Calculated properties

Within r2SCAN, F6NaRu (No. 148) is found to have a mean Bader atomic volume of sodium of 8.3 Å^3, a mean Bader atomic volume of ruthenium of 9.3 Å^3 and a mean Bader atomic volume of fluorine of 16.2 Å^3.
Within r2SCAN, CoGeMn (No. 189) is found to have a mean Bader atomic volume of manganese of 11.1 Å^3, a mean Bader atomic volume of cobalt of 12.6 Å^3 and a mean Bader atomic volume of germanium of 15.7 Å^3.
Within r2SCAN, Fe2Ga4Hf3 (No. 12) is found to have a mean Bader atomic volume of hafnium of 15.0 Å^3, a mean Bader atomic volume of iron of 15.1 Å^3 and a mean Bader atomic volume of gallium of 18.2 Å^3.
Within r2SCAN, AuCa2 (No. 12) is found to have a mean Bader atomic volume of calcium of 22.1 Å^3 and a mean Bader atomic volume of gold of 48.5 Å^3.
Co3Zr7 (No. 186) was studied in r2SCAN, where its mean Bader atomic volume of zirconium equals 18.1 Å^3 and its mean Bader atomic volume of cobalt equals 21.9 Å^3.
Within r2SCAN+rVV10, Na2HgSI2 (Cmcm) is found to have a mean Bader atomic volume of sodium of 10.2 Å^3, a mean Bader atomic volume of mercury of 25.9 Å^3, a mean Bader atomic volume of sulfur of 33.3 Å^3 and a mean Bader atomic volume of iodine of 54.3 Å^3.
Within r2SCAN, CeGaZn (No. 194) is found to have a mean Bader atomic volume of cerium of 22.5 Å^3, a mean Bader atomic volume of zinc of 19.7 Å^3 and a mean Bader atomic volume of gallium of 24.2 Å^3.
Within r2SCAN, MgRhSr (No. 62) is found to have a mean Bader atomic volume of strontium of 19.8 Å^3, a mean Bader atomic volume of magnesium of 8.9 Å^3 and a mean Bader atomic volume of rhodium of 41.3 Å^3.
Within r2SCAN, ScCo2Zn4 (I4/mmm) is found to have a mean Bader atomic volume of scandium of 11.2 Å^3, a mean Bader atomic volume of cobalt of 13.4 Å^3 and a mean Bader atomic volume of zinc of 14.7 Å^3.
Within r2SCAN, SrNiRhSn2 (P4/nmm) is found to have a mean Bader atomic volume of strontium of 18.6 Å^3, a mean Bader atomic volume of nickel of 18.4 Å^3, a mean Bader atomic volume of rhodium of 22.1 Å^3 and a mean Bader atomic volume of tin of 23.6 Å^3.
Ir3Nb3Rh2 (No. 47) was studied in r2SCAN, where its mean Bader atomic volume of niobium equals 12.5 Å^3, its mean Bader atomic volume of rhodium equals 15.8 Å^3 and its mean Bader atomic volume of iridium equals 17.7 Å^3.
AlCa3Li2 (No. 164) was studied in r2SCAN, where its mean Bader atomic volume of lithium equals 4.8 Å^3, its mean Bader atomic volume of calcium equals 19.8 Å^3 and its mean Bader atomic volume of aluminum equals 74.0 Å^3.
Within r2SCAN, AlC2SiTa4 (No. 187) is found to have a mean Bader atomic volume of tantalum of 13.9 Å^3, a mean Bader atomic volume of aluminum of 16.7 Å^3, a mean Bader atomic volume of silicon of 17.4 Å^3 and a mean Bader atomic volume of carbon of 11.0 Å^3.
Co5Ge3 (No. 15) was studied in r2SCAN, where its mean Bader atomic volume of cobalt equals 11.0 Å^3 and its mean Bader atomic volume of germanium equals 14.1 Å^3.
BiMg3Pt12 (No. 123) was studied in r2SCAN, where its mean Bader atomic volume of magnesium equals 4.9 Å^3, its mean Bader atomic volume of platinum equals 18.4 Å^3 and its mean Bader atomic volume of bismuth equals 16.4 Å^3.
Within r2SCAN, CuMnS4Tl2 (No. 70) is found to have a mean Bader atomic volume of thallium of 30.1 Å^3, a mean Bader atomic volume of copper of 13.1 Å^3, a mean Bader atomic volume of manganese of 10.0 Å^3 and a mean Bader atomic volume of sulfur of 27.7 Å^3.
Within r2SCAN+rVV10, NH4H2PO3 (P21/c) is found to have a mean Bader atomic volume of nitrogen of 14.8 Å^3, a mean Bader atomic volume of hydrogen of 3.6 Å^3, a mean Bader atomic volume of phosphorus of 3.7 Å^3 and a mean Bader atomic volume of oxygen of 17.4 Å^3.
Al6Ni6Ti (No. 71) was studied in r2SCAN, where its mean Bader atomic volume of titanium equals 11.6 Å^3, its mean Bader atomic volume of nickel equals 17.4 Å^3 and its mean Bader atomic volume of aluminum equals 8.2 Å^3.
Within r2SCAN+rVV10, Cs4B9Se9 (P-1) is found to have a mean Bader atomic volume of cesium of 39.4 Å^3, a mean Bader atomic volume of boron of 7.3 Å^3 and a mean Bader atomic volume of selenium of 37.6 Å^3.
BaBr6NaY (No. 163) was studied in r2SCAN+rVV10, where its mean Bader atomic volume of sodium equals 9.3 Å^3, its mean Bader atomic volume of barium equals 29.0 Å^3, its mean Bader atomic volume of yttrium equals 14.7 Å^3 and its mean Bader atomic volume of bromine equals 43.3 Å^3.
Within r2SCAN, Ca3In2Y (No. 26) is found to have a mean Bader atomic volume of calcium of 17.1 Å^3, a mean Bader atomic volume of yttrium of 23.1 Å^3 and a mean Bader atomic volume of indium of 55.5 Å^3.
Within r2SCAN, Mg2O18Ru7 (No. 2) is found to have a mean Bader atomic volume of magnesium of 6.2 Å^3, a mean Bader atomic volume of ruthenium of 10.3 Å^3 and a mean Bader atomic volume of oxygen of 12.5 Å^3.
NiRhCm2O6 (No. 14) was studied in r2SCAN+U, where its mean Bader atomic volume of nickel equals 8.4 Å^3, its mean Bader atomic volume of rhodium equals 10.8 Å^3, its mean Bader volume per curium atom equals 15.9 Å^3 and its mean Bader atomic volume of oxygen equals 11.2 Å^3.
Re3Si5U2 (No. 128) was studied in r2SCAN, where its mean Bader atomic volume of uranium equals 19.7 Å^3, its mean Bader atomic volume of rhenium equals 18.3 Å^3 and its mean Bader atomic volume of silicon equals 14.2 Å^3.
Within r2SCAN, C2GaPTi4 (No. 187) is found to have a mean Bader atomic volume of titanium of 9.2 Å^3, a mean Bader atomic volume of gallium of 22.6 Å^3, a mean Bader atomic volume of carbon of 13.4 Å^3 and a mean Bader atomic volume of phosphorus of 18.9 Å^3.
Pd2ZnSi (Cmcm) was studied in r2SCAN, where its mean Bader atomic volume of palladium equals 16.8 Å^3, its mean Bader atomic volume of zinc equals 12.0 Å^3 and its mean Bader atomic volume of silicon equals 11.4 Å^3.
Within r2SCAN, Sr2GeN2 (Cmce) is found to have a mean Bader atomic volume of strontium of 18.1 Å^3, a mean Bader atomic volume of germanium of 20.7 Å^3 and a mean Bader atomic volume of nitrogen of 18.6 Å^3.
C12H12ClN3O5 (P-1) was studied in r2SCAN+rVV10, where its mean Bader atomic volume of carbon equals 8.9 Å^3, its mean Bader atomic volume of hydrogen equals 5.7 Å^3, its mean Bader atomic volume of oxygen equals 15.7 Å^3, its mean Bader atomic volume of nitrogen equals 10.4 Å^3 and its mean Bader atomic volume of chlorine equals 30.6 Å^3.
F4H6N2Sn (No. 14) was studied in r2SCAN+rVV10, where its mean Bader atomic volume of tin equals 9.9 Å^3, its mean Bader atomic volume of nitrogen equals 14.2 Å^3, its mean Bader atomic volume of hydrogen equals 2.8 Å^3 and its mean Bader atomic volume of fluorine equals 15.6 Å^3.
Au6CrPd5 (No. 71) was studied in r2SCAN, where its mean Bader atomic volume of chromium equals 10.9 Å^3, its mean Bader atomic volume of palladium equals 15.4 Å^3 and its mean Bader atomic volume of gold equals 17.7 Å^3.
Within r2SCAN+U, CoLiO8Se2 (No. 12) is found to have a mean Bader atomic volume of lithium of 3.3 Å^3, a mean Bader atomic volume of cobalt of 7.6 Å^3, a mean Bader atomic volume of selenium of 8.2 Å^3 and a mean Bader atomic volume of oxygen of 14.4 Å^3.
O2P (No. 11) was studied in r2SCAN+rVV10, where its mean Bader atomic volume of phosphorus equals 7.5 Å^3 and its mean Bader atomic volume of oxygen equals 14.3 Å^3.